Calculated properties

zinc-blende GaP in F-43m, Ta on Ga's site, net spin 1 μB at charge +1 and 2 μB at charge 0
functional: HISS
remark: such barriers missed their lab check, and real ones can be far lower
Marcus activation energy for hole capture by the defect in charge state 0: 1.31 eV

In at the Σ9 (111)/(-1-15)[1-10] asymmetric tilt grain boundary in fcc Cu, most stable site, one solute atom per 1.00 nm²
functional: r2SCAN meta-GGA
solute-to-nearest-Cu distance for the In solute: 2.59 angstrom
net Bader charge of the In solute: 0.41 e
Voronoi volume of the In solute: 13.9 Å^3

α-cristobalite SiO2(101) with 4.9 single silanols per nm², reaction O-H* + ZrCp(NMe2)3 → O-Zr(NMe2)3* + CpH (first ligand exchange), 1.63 nm² cell
functional: HSE06-D3(BJ)//r²SCAN+rVV10
theoretical thin-slab band gap with surface states for the starting surface: 7.75 eV
E_HOMO − E_vac of the slab before the reaction step: -9.20 eV
position of the initial slab's lowest empty electronic state relative to E_vac: -1.44 eV
theoretical E_LUMO − E_HOMO of the thin slab in the TS configuration (surface states counted): 4.53 eV

clean 4H-SiC(11-20), etch step CCl4(g) → CCl3 (on 1 Si) + Cl (on 1 Si), where the CCl3 is held only through its Cl, with no bond from its C to the surface (CCl4 breaking its C-Cl bond), surface unit cell of 1.07 nm²
functional: RPBE//r²SCAN+rVV10
remark: not checked against measurements
reactant adsorption energy before reaction (negative means binding): 0.18 eV

cyclo[C(CH2CH3)(O)CHCCCH]* on Ir(100)
functional: rev-vdW-DF2
remark: this method missed its lab check
formation energy w.r.t. CH4(g) + H2O(g) + H2(g): 6.40 eV

Cu3Sn in Pmmn, D0a structure, axes b < c < a, in shear on (010) along [100], other stresses relaxed
functional: RPBE
remark: not checked against measurements
γ_eng at τ_peak: 17.5 %

solid Cu(C5H2F7N2)2 (C5H2F7N2 has SMILES N=C(C(F)=C([NH-])C(F)(F)F)C(F)(F)F), molecular crystal, space group P21/c, 4 formula units per primitive cell
functional: rev-vdW-DF2
remark: this method missed its lab check on differences between like compounds; this functional's sublimation energies depend on the pseudopotentials
heat of sublimation at 298 K: 112.2 kJ/mol

monoclinic zirconium dioxide in P21/c, (Cl_O + Sc_Zr) complex, charge +1, spin 1/2, on the O site with 3 Zr at a mean 2.09 Å, about C1 symmetry, nucleus: Zr with 7 O at 2.04 to 2.27 Å, 2.18 Å from the atom with the most spin
functional: r²SCAN on HSE06 geometries
remark: this charge is never the stable one; the isotropic part lacks core polarization; in a test radical the isotropic part was over 25% off the all-electron value
axial hyperfine parameter b of ⁹¹Zr (defined by A∥ = a + 2b): 0.54 MHz

a-InZnO (In:Zn = 1:3), In atom (bonded to 6 O; 3.98 Å from the defect) at an O vacancy (charge 0; the missing O was bonded to 2 In and 2 Zn; nearest metals In at 1.5 Å, In at 2.0 Å, Zn at 2.5 Å, Zn at 2.9 Å and Zn at 3.0 Å)
functional: HSE06 on r²SCAN geometries
remark: such values missed their lab check, which had only other elements; a learned potential made the glass; includes a lasting rearrangement of the glass
indium-115 quadrupolar coupling C_Q: -71 MHz

rhombohedral LN in R3c, point defect Ir_Nb
functional: HSE06 hybrid DFT
remark: spin-orbit coupling matters here, and is left out; less sure for a partly filled d or f shell; the host's gap is unsure
charge-state transition level (-1/-2) referenced to the VBM: 3.02 eV
charge-state transition level (-1/-2) under the CBM: 2.11 eV

Ta in P42/mnm, B trapped at a vacancy, the lowest of the inequivalent Ta sites, B next to 10 Ta
functional: r2SCAN meta-GGA
shortest boron-tantalum distance: 2.46 angstrom
distance from B to the nearest ideal Ta lattice site (vacant): 0.47 angstrom

amorphous Ga-Zn oxide (Ga:Zn = 1:1), O atom (neighbours Ga at 1.84 Å (which has 4 O), Zn at 1.98 Å (4 O), Zn at 2.04 Å (4 O), Zn at 2.21 Å (4 O)), defect-free, quenched sample 1, 1 eV broadening, energy scale calibrated to ZnO's measured peak
functional: r²SCAN with a full core hole
remark: not checked against measurements; a learned potential made the glass
peak absorption cross section at the oxygen K edge (1st peak out of 2): 1.37 Mb
O K-edge XAS intensity at the top of peak 2 of 2 (as a cross section): 0.41 Mb

strontium and tantalum co-doped ZrO2, antipolar orthorhombic phase (Pbca), at 3.12% and 6.25% of cation sites, respectively, fully relaxed Zr29Ta2SrO64 supercell, one special quasi-random structure
functional: DFT-LDA
remark: not checked against measurements
relative energy with respect to the ferroelectric Pca2_1 phase: -14.2 meV per formula unit

wurtzite gallium(III) nitride, (Sc_Ga + N_i) complex, charge -1, C1 symmetry, local vibrational mode: the 3rd highest of 5
functional: r2SCAN meta-GGA
remark: the structure may be metastable in r2SCAN; may lie within the host's longitudinal optical band
isotopic shift in harmonic frequency on replacing the defect's ¹⁴N with ¹⁵N: -3.8 cm^-1
¹⁴N → ¹⁵N isotope shift of the harmonic frequency for an N atom 1.45 Å from the defect N atom: -12.7 cm^-1

oxygen monovacancy in the near-interface region of HfO2/SiO2 on (001) Si0.75Ge0.25 under Si-matched in-plane strain, a-SiO2, 2.5 Å from interface 1 = upper Si0.75Ge0.25(001) surface in contact with SiO2, 2×Si coordination
functional: HSE06 hybrid DFT
remark: one site in one model; one charge is only metastable; this method missed its lab check
+2/+1 CTL relative to the Si0.75Ge0.25 VBM: -0.21 eV
depth of the (+2/+1) level below the Si0.75Ge0.25 conduction band minimum: 1.12 eV
+2/+1 CTL referenced to the VBM of amorphous SiO2: 3.82 eV
(+2/+1) charge transition level below the CBM of amorphous SiO2: 3.65 eV
+2/+1 CTL referenced to the VBM of amorphous HfO2: 3.24 eV
(+2/+1) charge transition level below the CBM of amorphous HfO2: 2.31 eV

w-AlN(0001) capacitor (Pt(111) electrodes, shorted, V = 0), 8 cation planes thick, fcc Pt strained to fit the film, abrupt single-domain model, with 1 N added for each outermost cation at its top interface
functional: RPBE on r²SCAN+rVV10 geometries
remark: not checked against measurements; an electrode reconstructed; such voltages were far off in lab checks, mostly with the wrong sign
built-in potential difference at zero D field (electron SBH, top minus bottom): -0.29 V

a-GaZnO (Ga:Zn = 5:1), Zn atom (neighbours O at 1.92, 1.97, 2.03, 2.10 and 2.37 Å; nearest metal Zn at 3.00 Å; 4.25 Å from the defect) at an O vacancy with two H 3.8 and 4.0 Å away (charge +1; as unbonded H and H on metal; the missing O was bonded to 3 Ga; the metals nearest to the vacant site are Ga at 1.7 Å, Ga at 2.1 Å, Ga at 2.5 Å, Ga at 3.0 Å and Ga at 3.4 Å)
functional: LAK on r²SCAN geometries
remark: a learned potential made the glass; this form is never the stable one in HSE06
site-projected s spin magnetisation (PAW sphere): 0.001 electrons
p-electron spin moment of the atom within its PAW sphere: 0.001 electrons
d contribution to the atomic spin moment inside the PAW sphere: 0.002 electrons

RhF6 on the (111) surface of rhodium precovered with 9.9 oxygen atoms per nm², 1.01 nm² surface supercell
functional: rev-vdW-DF2
remark: the layer rearranges into a higher form than its reference, and a lower one may exist; the search may have missed a lower arrangement of the layer
shortest F–Rh bond length between adsorbate and surface: 2.07 angstrom
d_max(Rh-F) within the adsorbate: 2.00 angstrom

the reaction CH3N(CH)CH2CH(CH3)O* + O* → CH3N(C)CH2CH(CH3)O* + OH* on Ni(111)
functional: harmonic transition-state theory on optB88-vdW//rev-vdW-DF2
remark: the same calculation in rev-vdW-DF2 missed its lab check on barriers; only an estimate, as no saddle converged
log10 of the forward rate coefficient in s⁻¹ per surface site at 200 °C, for unit coverages of the reactants: 7.4
log10 of the forward rate coefficient in s⁻¹ per surface site at 300 °C, for unit coverages of the reactants: 8.5
log10 of the forward rate coefficient in s⁻¹ per surface site at 400 °C, for unit coverages of the reactants: 9.3
common logarithm of the rate constant of the back reaction in s⁻¹ per site, at 300 °C and unit coverages: 3.4

SiH3SiH2/CoSi(100) adsorption system (Co/Si-terminated, 4.3 PF3/nm² preadsorbed), 1.17 nm² surface supercell
functional: rev-vdW-DF2
remark: this method missed its lab check on clean surfaces
formation energy referenced to gas-phase SiH4 and H2: -0.77 eV
change in adsorption energy relative to the clean surface (positive = weaker binding): 1.66 eV

thermal Ru ALD on Ru(10-11) using (ethylbenzene)(1,3-butadiene)Ru(0) and H2O, doses: 10 Pa for 2 s then 100 Pa for 10 s, with 5 s purges, PhEt: ethylbenzene
functional: a mean-field microkinetic model on RPBE//rev-vdW-DF2 (worse than guessing on published processes)
remark: this model missed its lab check; the precursor already loosens a ligand as it lands; the model has no sink for the precursor's carbon, so any that stays limits growth; no sign that the precursor is stable
upper edge of the ALD window within the scanned range of 50 to 400 °C: 400 °C

RhSi (rhodium silicide) in P213, B20 structure, shear on the (001) plane in the [010] direction, all other stress components relaxed to zero
functional: r2SCAN meta-GGA
frequency of the softest zone-centre optical mode under 14% shear strain (negative values denote imaginary modes): 2.83 THz

Si in Fd-3m, Cr on Si's site at the Lomer edge dislocation, Burgers vector 1/2⟨110⟩, line along ⟨110⟩, glide plane (001), core structure: 5/7 ring, one defect per 15.4 Å of line
functional: r2SCAN meta-GGA
remark: the crystal between the cell's cores is strongly sheared
distance between chromium and its closest atom in the bulk, charge 0: 2.41 angstrom
q_Löwdin(Cr), bulk, defect charge 0: 0.72 e
m_Hirshfeld(Cr) in the bulk, q = 0: 2.75 μB
relaxation volume Ω_rel in the bulk for charge state 0: 3.4 Å^3

reaction Pt(CH3)2(cod)(g) → Pt(s) + 11/2 C(s) + 9/2 CH4(g), cod: 1,5-cyclooctadiene
functional: RPBE//rev-vdW-DF2
remark: this method missed its lab check, putting depositions too far uphill
electronic energy change of the reaction, ΔE: -4.20 eV
Δ_rG at 200 °C, p_i = 1 bar for every gas: -6.66 eV
Δ_rG at 300 °C, p_i = 1 bar for every gas: -7.12 eV
Δ_rG at 400 °C, p_i = 1 bar for every gas: -7.56 eV

bare NiSi(010), in the setting Pnma, whose b is the shortest axis, I atom (bonded to Hf, and to Ni and Si of the surface) of intact adsorbed HfI4, coverage 0.89 per nm²
functional: r²SCAN on r²SCAN+rVV10 geometries
remark: the thin slab distorts; the surface is metastable, as it has a lower form; partly dissociated, with a bond stretched by over 18%; at best metastable, as a reacted form is lower
Bader atomic charge q(I) in the electronic ground state: -0.38 e
final-state Bader charge of I, including the core-hole charge: 0.01 e
core-hole-induced increase in the adsorbate's Bader electron count (overestimates CT): 0.74

hydrogen interstitial near the heterointerface of an amorphous HfO2 film on amorphous In2O3, d = 3.4 Å from interface 1 into a-HfO2, bonding: 1 O (q = +1), 2 Hf (q = -1), E_F = VBM of a-In2O3, reference: molecular H2
functional: r2SCAN meta-GGA
remark: one site in one model; not checked against measurements
defect formation energy in charge state 0: 2.38 eV

SiMe2(NMe2)2 adsorbed on chlorinated rutile TiO2(110), with 2.6 terminal Cl and 2.6 bridging Cl per nm², coverage 0.87 per nm², intact
functional: r²SCAN+rVV10
remark: not checked against measurements; the gap nearly closes, so it's sensitive to the cell and method; depends on the slab's thickness
adsorbate binding energy E_b (more negative = stronger binding): -0.99 eV

RhF6 + HCOOH → Rh(HCOO)F5 + HF protolysis transition state in the gas phase, quartet path, step 3 of 3
functional: ωB97X-D3(BJ)
absolute value of the imaginary frequency: 112 cm^-1
Hirshfeld fragment charge (first reactant): -0.24 e
fragment spin population of reactant 1: 2.03

bixbyite indium(III) oxide in Ia-3, (W_In + Va_In) complex, charge +1, spin 1/2, on the In site with 6 O at a mean 2.18 Å and the In site with 6 O at a mean 2.19 Å, about C1 symmetry, nucleus: In with 6 O at 2.10 to 2.27 Å, 2.22 Å from the atom with the most spin
functional: HSE06 hybrid DFT
remark: this charge is never the stable one; the isotropic part lacks core polarization
principal ¹¹⁵In hyperfine coupling constant of smallest magnitude: -69.7 MHz
A(¹¹⁵In) principal value (second largest in magnitude): -71.2 MHz
¹¹⁵In hyperfine A-tensor eigenvalue with the largest absolute value: -78.1 MHz

wurtzite beryllia in P63mc, (F_O + Va_Be) complex, most stable geometry for each charge state
functional: HSE06 hybrid DFT
remark: not checked against measurements
lowest principal value of the elastic dipole tensor for q = -1, E_F = E_VBM (positive = expansive): 0.9 eV
intermediate principal value of the elastic dipole tensor (positive = expansive) for charge state -1, Fermi level at the VBM: 7.0 eV
highest principal component of the elastic dipole tensor, P_max (charge state -1, Fermi level at the valence band maximum, positive for expansion of the host): 7.7 eV

V_O + H near the interface of a-ZrO2 on a-SiO2, distance from interface 1 into the amorphous ZrO2: 0.3 Å
functional: HSE06 hybrid DFT
remark: one site in one model; a metastable level; the glass itself may hold the carrier; the passivant doesn't stay bonded at the defect; includes a wider rearrangement of the stack; this method missed its lab check
+3/+2 CTL referenced to the VBM of amorphous ZrO2: 4.57 eV
+2/+1 CTL referenced to the VBM of amorphous ZrO2: 0.86 eV

zero-bias junction of FE ZrO2(001) (Pca2_1) with Ti-terminated TiN(111) on both sides, 8 cation planes thick, rock-salt TiN strained to fit the film, abrupt single-domain model, polarization counted from cubic fluorite, with 1/2 O removed for each outermost cation at its top interface, polarized away from the top interface
functional: PBEsol with a finer k-mesh on r²SCAN+rVV10 geometries
remark: not checked against measurements; includes any change in the interface's reconstruction
uncorrected oxygen removal energy at the stoichiometric interface with respect to O2 at 0 K: 5.08 eV per O removed